At the LC-ωPBE level, GaAl4BP6 [Cm] shows a computed band gap of 6.38 eV. At the GW (G₀W₀@LDA) level, CuBC4N4 [P-43m] (-4.5% uniaxial strain along [001], other dimensions held) shows a computed band gap of 5.22 eV. According to DFT-HSE06, TiPtAuLi [I-4m2] has a computed band gap of 0.00 eV. At the DFT-r2SCAN level, BeCu2SnS4 [I-4] shows a computed band gap of 0.89 eV. At the GW (G₀W₀@HSE06) level, Ba2GaVO6 [Fm-3m] (with the lattice vectors of Ba2GaTaO6) shows a computed band gap of 2.78 eV. At the HSE03 level, VRu2Zn [P4/mmm] shows a computed band gap of 0.00 eV. According to evGW@r²SCAN, RbSc2Cl7 [Cmmm] (+3% equibiaxial strain in (001)) has a computed band gap of 6.65 eV. According to rev-vdW-DF2, Hg4ZnSe2Te3 [Imm2] (+3% shear, axes [001] and [010]) has a computed band gap of 0.00 eV. According to LAK, alpha-VIr [Cmmm] has a computed band gap of 0.00 eV. According to PBEsol+D3, Cs2Ba2AsSb [P4mm] has a computed band gap of 0.76 eV. According to evGW@r²SCAN, LiCuIn2Te3Se [Cm] has a computed band gap of 1.00 eV. At the rev-vdW-DF2 level, AgPbAsO4 [P-1] shows a computed band gap of 2.03 eV. According to vdW-DF3-opt2, Y2CuAgSn [Amm2] (at 6 GPa) has a computed band gap of 0.00 eV. At the HISS level, HfP2 [P6/mmm] shows a computed band gap of 0.00 eV. According to SCAN, NaLiTlSb [R3m] has a computed band gap of 0.00 eV. According to DFT-HSE06, Ca2SnF8 [C2/m] has a computed band gap of 7.08 eV.